Computed values

Compound; Case; Functional; Remark; Defect formation energy, E_F set by the metal electrode, μ from the total energy of the O2 molecule [eV]; Energy cost of moving oxygen from this site to an interstitial site deep in the electrode (negative when favourable) [eV]; Energy cost of moving oxygen from this site into an existing nitrogen vacancy in the electrode (negative when favourable) [eV]; Energy to move O from this site to the nearer interface (negative if favorable) [eV]
an O vacancy in a stack of amorphous HfO2 between TiN(001) electrodes; 9.2 Å from the electrode's outer plane at interface 1, in the amorphous HfO2, at a site bonded to 3 Hf, 8.6×10¹³ per cm²; LAK; "one site in one model; includes a wider rearrangement of the stack; a lone defect's would differ; not checked against measurements"; 6.38; 8.29; 1.86; 2.14